Simulation summary

Y5ZrN6 in C2/m, element: N, hole: whole by r2SCAN, with a whole hole → N K-edge energy at the first inflection point (full core hole) 396.5 eV, N K-edge first-peak energy with a full core hole 400.5 eV, absorption cross-section at the first N K-edge peak with a full core hole 1.411 Mb, photon energy of the most intense N 1s NEXAFS resonance with a full core hole 400.5 eV
Ca3VN3 in Cmcm, element: N, hole: whole by r2SCAN, with a whole hole → N K-edge energy at the first inflection point (full core hole) 396.4 eV, N K-edge first-peak energy with a full core hole 397.2 eV, absorption cross-section at the first N K-edge peak with a full core hole 0.993 Mb, photon energy of the most intense N 1s NEXAFS resonance with a full core hole 400.0 eV
Zr7N8 in P-1, element: N, hole: whole by r2SCAN, with a whole hole → N K-edge energy at the first inflection point (full core hole) 397.2 eV, N K-edge first-peak energy with a full core hole 399.7 eV, absorption cross-section at the first N K-edge peak with a full core hole 1.270 Mb, photon energy of the most intense N 1s NEXAFS resonance with a full core hole 403.3 eV